{"compound": "NbCuCs2Te4", "space_group": "Fddd, #70", "method": "r2SCAN meta-GGA", "density ρ [g/cc]": 4.74, "cohesive energy [eV per atom]": 3.45}
{"compound": "Pt4Cu2SiB2S10", "space_group": "P2221, #17", "system": "(120) slab", "method": "r2SCAN meta-GGA", "surface energy per unit area [J m⁻²]": 0.86}
{"compound": "CdMg2Ag2Se4", "space_group": "R-3m, #166", "method": "HSE06 hybrid DFT", "calculated E_gap [eV]": 1.39}
{"compound": "SrCdTaN3", "space_group": "Cc", "method": "HSE06 hybrid DFT", "remark": "without LO-TO splitting", "highest optical phonon frequency at Γ [1/cm]": 897}
{"compound": "BiGeTe3", "space_group": "R-3, #148", "system": "temperature: 900, bands: hse06, carriers: holes, doping: 19", "method": "phonons at Γ and the response to a field (r²SCAN+rVV10)", "static dielectric constant ε_s (AMSET input)": 27.8, "effective polar phonon frequency in energy units [meV]": 15}
{"compound": "YMg9", "space_group": "P-6m2", "method": "r2SCAN meta-GGA", "volume [Å^3/atom]": 23.8}
{"compound": "SnF3", "space_group": "R-3c", "method": "r²SCAN+rVV10", "net transport spin polarization along the majority-spin direction [%]": 0.00, "square root of the Fermi-surface average of v_F² [10⁵ m/s]": 7.54, "lowest Drude plasma frequency in any crystal direction [eV]": 3.56, "resistivity–mean free path product [10⁻¹⁶ Ω m²]": 30.6, "ρ_0λ along the optimal transport axis [10⁻¹⁶ Ω m²]": 30.6, "highest ρλ among the transport axes [10⁻¹⁶ Ω m²]": 30.6}
{"compound": "Si5C2N4", "space_group": "P31m, #157", "system": "(21-30) slab", "method": "r2SCAN meta-GGA", "remark": "may be polar", "surface energy per unit area [J m⁻²]": 3.05}
{"compound": "CdNaBSe3", "space_group": "Cc, #9", "method": "r²SCAN+rVV10", "formation energy from the elements [eV per atom]": -0.65}
{"compound": "NiFeSi4", "space_group": "I41/amd, #141", "method": "r2SCAN meta-GGA", "bulk modulus [GPa]": 188}
{"compound": "Ga4ZnNi", "space_group": "P4/mmm, #123", "method": "DFT (PBEsol)", "magnetic moment [Bohr magnetons per atom]": 0.00}
{"compound": "B2 WMo", "space_group": "Pm-3m", "method": "r2SCAN meta-GGA", "imaginary part of the interband dielectric function averaged over 800–2500 nm": 37.0, "⟨σ_abs⟩/V over the 700–1350 nm band for a small sphere in H₂O [μm² per μm³]": 4.7, "⟨σ_abs⟩/V over the 400–700 nm band for a small sphere in H₂O [μm² per μm³]": 9.6}
{"compound": "Ti3Bi2O9", "space_group": "P21/m, #11", "method": "r²SCANh", "clamped-ion dielectric permittivity ε(∞)": 6.19, "lowest Γ-point optical vibrational wavenumber [1/cm]": -210, "highest Γ-point phonon frequency including LO–TO splitting [1/cm]": 864}
{"compound": "FeCa6N5", "space_group": "Pnma, #62", "system": "(012) slab", "method": "r2SCAN meta-GGA", "surface energy per unit area [J m⁻²]": 0.85}
{"compound": "PtRh3Y3LaSbTe3", "space_group": "P63mc, #186", "method": "r²SCAN+rVV10", "formation energy from the elements [eV per atom]": -1.25}
{"compound": "α-mercury(I) molybdate", "method": "r2SCAN meta-GGA", "formation energy from the elements [eV per atom]": -1.38}